DFT results

Crystal  Space group  System  Theory  Result
Hf6FeGe2  P31m  neutral Fe on the Ge site, 27-atom supercell  HSE06  average DOS within approximately ±0.4 eV of the Fermi level 0.731 states/eV per atom
Y12Ni6Sn  Im-3  Pd substituting for Ni, 1 out of 12  r²SCAN+rVV10  average DOS within approximately ±0.4 eV of the Fermi level 0.779 states/eV per atom
Ti2FeCoSb2  R3m  neutral Sb vacancy (next to 1 Co and 3 Fe), 24-atom cell  PBEsol  average DOS within approximately ±0.4 eV of the Fermi level 0.432 states/eV per atom; spin polarization around the Fermi energy -16.64 %; total magnetic moment per cell 3.002 Bohr magnetons; highest spin magnetic moment among all atomic sites 1.431 Bohr magnetons
La2YNi  P4mm  Fe substituting for Ni, 1 out of 8  HSE06  average DOS within approximately ±0.4 eV of the Fermi level 0.953 states/eV per atom
Ce4Rh12Si  Im-3m  neutral Rh vacancy (12-fold site), 34-atom cell  N12  average DOS within approximately ±0.4 eV of the Fermi level 1.286 states/eV per atom
MgPd14In  P4/mmm  neutral In on the Pd site (site 4 of 5), 32-atom supercell  v2-sregTM  average DOS within approximately ±0.4 eV of the Fermi level 1.068 states/eV per atom
CmSe2  P4/nmm  As substituting for Se (8-fold site), 1 out of 16  PBEsol  average DOS within approximately ±0.4 eV of the Fermi level 0.194 states/eV per atom; highest spin magnetic moment among all atomic sites 6.663 Bohr magnetons
Z-phase NbCrN  -  neutral vacant N site, 24-atom supercell  AM05  average DOS within approximately ±0.4 eV of the Fermi level 0.476 states/eV per atom
Ba2LaFe3O9  P-3m1  neutral vacant Ba site, 45-atom supercell  HSE06  average DOS within approximately ±0.4 eV of the Fermi level 0.096 states/eV per atom; spin polarization around the Fermi energy 99.15 %; total magnetic moment per cell 37 Bohr magnetons; highest spin magnetic moment among all atomic sites 3.818 Bohr magnetons
HfTi5Nb2N8  I4/mmm  -  r2SCAN  average DOS within approximately ±0.4 eV of the Fermi level 0.446 states/eV per atom
VNi2Si3  P-4m2  -  r2SCAN  average DOS within approximately ±0.4 eV of the Fermi level 0.592 states/eV per atom
Sr3Ga2Al2  C2/m  Cd substituting for Al, 1 out of 8  PBEsol  average DOS within approximately ±0.4 eV of the Fermi level 0.700 states/eV per atom